DFT results

We ran vdW-DF3-opt1 on monoclinic cesium rubidium lanthanum fluoride CsRb2LaF6 [C2/m] and found that its CBM effective mass is 0.54 m0.
When neutral interstitial H in monoclinic PbP2O6 [P21/c] (72-atom supercell, elemental reference states) is calculated with vdW-DF (remark: doubtful: it includes the strain energy of another functional's geometry), the E_f is 2.46 eV.
When neutral Ti on the vanadium site in monoclinic strontium titanium vanadium oxide SrTiVO5 [C2/c] (supercell size: 32 atoms) is calculated with HSE06, the density of states within about 0.4 eV of the Fermi energy is 0.000 states/eV per atom and the net spin magnetization integrated over the cell is 3 μB.
We ran HSE06 on the (11-20) face of trigonal strontium lanthanum platinum phosphide SrLaPt2P2 [P-3m1] (4.1-Å-thick slab) (remark: doubtful: it includes the strain energy of another functional's geometry) and found that its surface energy σ is 1.14 J m⁻².